Computed values

According to r²SCAN with semicore states, an In atom (bonded to 5 O at 2.05 to 2.22 Å) in amorphous InGaZnO4 generated with a cooling rate of 3 K/ps (sample 5, generated by quenching, no defect introduced) (remark: such values missed their lab check, which had only other elements; a learned potential made the glass) has a nuclear quadrupole interaction constant C_Q(¹¹⁵In) of 455 MHz.